{"compound": "CdO", "space_group": "Fm-3m", "system": "+2.4% biaxial strain in the (001) plane, other dimensions held", "method": "r2SCAN", "mean distance to the closest neighbouring atom [Å]": 2.353, "shortest O nearest-neighbour distance [Å]": 2.353, "maximum distance from O to its first-shell neighbors [Å]": 2.409}
{"compound": "Ni5Ag", "space_group": "P4/mmm", "system": "on the lattice of Ni5Cu", "method": "r2SCAN", "mean distance to the closest neighbouring atom [Å]": 2.394, "⟨d_NN⟩ (Ag site, 12-fold coordination) [Å]": 2.590}
{"compound": "Mo2WRu3Ni6", "space_group": "C2/m", "system": "-3.6% biaxial strain in the (001) plane, other dimensions held", "method": "r2SCAN", "mean distance to the closest neighbouring atom [Å]": 2.474, "shortest Ru nearest-neighbour distance [Å]": 2.475, "maximum distance from Ru to its first-shell neighbors [Å]": 2.591}
{"compound": "ordered W0.25Mo0.75Se2", "space_group": "P-6m2", "system": "+1.5% uniaxial strain along [11-20], other dimensions held", "method": "r2SCAN+D3(BJ)", "mean distance to the closest neighbouring atom [Å]": 2.524, "shortest Mo nearest-neighbour distance [Å]": 2.523, "maximum distance from Mo to its first-shell neighbors [Å]": 2.534}
{"compound": "ordered Cd0.875Zn0.125S", "space_group": "P3m1", "system": "on the lattice of Cd7ZnSe8", "method": "r2SCAN", "mean distance to the closest neighbouring atom [Å]": 2.608, "⟨d_NN⟩ (S site, 4-fold coordination) [Å]": 2.633}
{"compound": "MoPtAl2", "space_group": "P4/mmm", "system": "on the lattice of MoCuAl2", "method": "r2SCAN", "mean distance to the closest neighbouring atom [Å]": 2.655, "⟨d_NN⟩ (Pt site, 12-fold coordination) [Å]": 2.712}
{"compound": "CsO2F2", "space_group": "C2/m", "system": "on the lattice of RbO2F2", "method": "PBEsol", "mean distance to the closest neighbouring atom [Å]": 1.793, "⟨d_NN⟩ (Cs site, 6-fold coordination) [Å]": 2.817}
{"compound": "BaAlIn3", "space_group": "I4mm", "system": "on the lattice of BaMgIn3", "method": "r2SCAN", "mean distance to the closest neighbouring atom [Å]": 3.052, "⟨d_NN⟩ (Al site, 5-fold coordination) [Å]": 2.894}
{"compound": "MoCu", "space_group": "P2_1/m", "system": "on the lattice of MoAg", "method": "r2SCAN", "mean distance to the closest neighbouring atom [Å]": 2.674, "⟨d_NN⟩ (Cu site, 12-fold coordination) [Å]": 2.859}
{"compound": "MgTiCuZn", "space_group": "F-43m", "system": "+3% biaxial strain in the (110) plane, other dimensions held", "method": "r2SCAN", "mean distance to the closest neighbouring atom [Å]": 2.719, "shortest Zn nearest-neighbour distance [Å]": 2.724, "maximum distance from Zn to its first-shell neighbors [Å]": 2.772}
{"compound": "PdSn2", "space_group": "Fm-3m", "system": "+3% uniaxial strain along [001], other dimensions held", "method": "r2SCAN", "mean distance to the closest neighbouring atom [Å]": 2.834, "shortest Sn nearest-neighbour distance [Å]": 2.834, "maximum distance from Sn to its first-shell neighbors [Å]": 2.834}
{"compound": "TiPtSSe3", "space_group": "Pm", "system": "+1.5% biaxial strain in the (100) plane, other dimensions held", "method": "r2SCAN+D3(BJ)", "mean distance to the closest neighbouring atom [Å]": 2.432, "shortest Ti nearest-neighbour distance [Å]": 2.301, "maximum distance from Ti to its first-shell neighbors [Å]": 2.686}
{"compound": "TlLaTe2", "space_group": "R3m", "system": "on the lattice of KLaTe2", "method": "r2SCAN", "mean distance to the closest neighbouring atom [Å]": 3.320, "⟨d_NN⟩ (Tl site, 6-fold coordination) [Å]": 3.600}
{"compound": "Au2Al2SeS3", "space_group": "Cm", "system": "on the lattice of Au2Ga2SeS3", "method": "HSE06", "mean distance to the closest neighbouring atom [Å]": 2.318, "⟨d_NN⟩ (Al site, 4-fold coordination) [Å]": 2.376}
{"compound": "alpha-TiPd", "system": "+1.12% shear strain between [001] and [100]", "method": "r2SCAN", "mean distance to the closest neighbouring atom [Å]": 2.716, "shortest Ti nearest-neighbour distance [Å]": 2.716, "maximum distance from Ti to its first-shell neighbors [Å]": 3.053}
{"compound": "Ba2Nb2O7", "space_group": "C2/m", "system": "+3% uniaxial strain along [010], other dimensions held", "method": "r2SCAN", "mean distance to the closest neighbouring atom [Å]": 2.001, "shortest O nearest-neighbour distance [Å]": 1.833, "maximum distance from O to its first-shell neighbors [Å]": 1.933}
{"compound": "ZrGa2-type TiAl2", "system": "+4.5% shear strain between [100] and [001]", "method": "r2SCAN", "mean distance to the closest neighbouring atom [Å]": 2.719, "shortest Ti nearest-neighbour distance [Å]": 2.721, "maximum distance from Ti to its first-shell neighbors [Å]": 2.989}
{"compound": "SrCa2Au3", "space_group": "P4/mmm", "system": "on the lattice of SrCa2Zn3", "method": "r2SCAN", "mean distance to the closest neighbouring atom [Å]": 3.191, "mean first-shell distance ⟨R⟩ for the Au site [Å]": 3.414}
{"compound": "Au4Si", "space_group": "I-42m", "system": "-4.5% uniaxial strain along [110], other dimensions held", "method": "r2SCAN", "mean distance to the closest neighbouring atom [Å]": 2.470, "shortest Si nearest-neighbour distance [Å]": 2.464, "maximum distance from Si to its first-shell neighbors [Å]": 2.538}
{"compound": "PtCu3Ag2", "space_group": "P-3m1", "system": "on the lattice of NiCu3Ag2", "method": "r2SCAN", "mean distance to the closest neighbouring atom [Å]": 2.628, "⟨d_NN⟩ (Pt site, 12-fold coordination) [Å]": 2.649}
{"compound": "YCrF6", "space_group": "R-3", "system": "on the lattice of BiCrF6", "method": "r2SCAN", "mean distance to the closest neighbouring atom [Å]": 1.943, "⟨d_NN⟩ (Y site, 6-fold coordination) [Å]": 2.182}
{"compound": "VZrCrRu", "space_group": "P4mm", "system": "on the lattice of TaZrCrRu", "method": "r2SCAN", "remark": "doubtful", "mean distance to the closest neighbouring atom [Å]": 2.715, "⟨d_NN⟩ (V site, 8-fold coordination) [Å]": 2.674}
{"compound": "MnPb2", "space_group": "I4/mcm", "system": "+3% shear strain between [110] and [001]", "method": "r2SCAN", "mean distance to the closest neighbouring atom [Å]": 2.987, "shortest Pb nearest-neighbour distance [Å]": 2.982, "maximum distance from Pb to its first-shell neighbors [Å]": 3.860}
{"compound": "InSbS", "space_group": "P2_1/m", "system": "on the lattice of InAsS", "method": "r2SCAN", "mean distance to the closest neighbouring atom [Å]": 2.592, "⟨d_NN⟩ (Sb site, 3-fold coordination) [Å]": 2.775}
{"compound": "In2Ga2AlAs5", "space_group": "Imm2", "system": "on the lattice of In2Ga2AlP5", "method": "r2SCAN", "mean distance to the closest neighbouring atom [Å]": 2.403, "⟨d_NN⟩ (As site, 4-fold coordination) [Å]": 2.444}
{"compound": "ZnGa2SeSTe2", "space_group": "P1", "system": "-3% biaxial strain in the (100) plane, other dimensions held", "method": "r2SCAN", "mean distance to the closest neighbouring atom [Å]": 2.398, "shortest S nearest-neighbour distance [Å]": 2.284, "maximum distance from S to its first-shell neighbors [Å]": 2.336}
{"compound": "Sc5Co4Ni", "space_group": "P4/mmm", "system": "+2.4% uniaxial strain along [100], other dimensions held", "method": "r2SCAN", "mean distance to the closest neighbouring atom [Å]": 2.727, "shortest Co nearest-neighbour distance [Å]": 2.707, "maximum distance from Co to its first-shell neighbors [Å]": 2.772}
{"compound": "niggliite (PtSn)", "system": "+1.5% biaxial strain in the (0001) plane, other dimensions held", "method": "r2SCAN", "mean distance to the closest neighbouring atom [Å]": 2.761, "shortest Pt nearest-neighbour distance [Å]": 2.739, "maximum distance from Pt to its first-shell neighbors [Å]": 2.784}
{"compound": "LaTaAs", "space_group": "P4/nmm", "system": "on the lattice of LaZrAs", "method": "r2SCAN", "mean distance to the closest neighbouring atom [Å]": 2.915, "⟨d_NN⟩ (Ta site, 8-fold coordination) [Å]": 2.887}
{"compound": "L21 TiCo2Al", "system": "+3.6% biaxial strain in the (001) plane, other dimensions held", "method": "r2SCAN", "mean distance to the closest neighbouring atom [Å]": 2.572, "shortest Co nearest-neighbour distance [Å]": 2.572, "maximum distance from Co to its first-shell neighbors [Å]": 2.572}
{"compound": "CdSnGeZnO4", "space_group": "Pm", "system": "+4.5% shear strain between [010] and [001]", "method": "r2SCAN", "mean distance to the closest neighbouring atom [Å]": 1.999, "shortest Ge nearest-neighbour distance [Å]": 1.932, "maximum distance from Ge to its first-shell neighbors [Å]": 2.577}
{"compound": "Cu7Te", "space_group": "Fm-3m", "system": "on the lattice of Pd7Te", "method": "PBEsol", "mean distance to the closest neighbouring atom [Å]": 2.786, "⟨d_NN⟩ (Cu site, 12-fold coordination) [Å]": 2.786}